Simulation summary

Crystal; Space group; Case; Theory; Remark; Result
rhombohedral perovskite lanthanum gallate; -; -3% [0001] uniaxial strain; GGA-PBEsol; -; "energy relative to the unstrained cell 9.220 meV/atom; uniaxial stress, positive in tension -8.288 GPa"
InS; Pnnm; +1% biaxial strain in the (001) plane; PBEsol+D3; doubtful: it relaxed to a cell whose proportions differ from the given one's by over 8%; "energy relative to the unstrained cell 1.444 meV/atom; mean in-plane stress, positive in tension 1.014 GPa"
brookite titanium dioxide; -; +1.6% [001] uniaxial strain, lateral dimensions fixed; GGA-PBEsol; -; "energy relative to the unstrained cell 2.573 meV/atom; uniaxial stress, positive in tension 4.739 GPa"
iron monosilicide; Pm-3m; +2% biaxial strain in (110), no Poisson relaxation; r²SCAN; -; "energy relative to the unstrained cell 14.48 meV/atom; mean in-plane stress, positive in tension 10.92 GPa"